{"formula": "hollandite BaRu6O12", "sg": "P4/n, tetragonal", "case": "absolute temperature 600 K", "xc": "r²SCAN", "cubic anharmonic force as a percentage of the harmonic force at classical thermal displacements": 23, "percentage contribution of four-phonon processes to the scattering of heat-carrying phonons": 7}